As substituting for Si at the Σ5 (310)[001] symmetric tilt grain boundary in diamond-cubic Si, substituting on the most compressed Si site, charge +1, one solute atom per 0.94 nm² / r²SCAN (remark: not checked against measurements; no finite-size charge correction) / solute segregation energy, referenced to a substitutional site in bulk Si (negative values favour segregation): -0.07 eV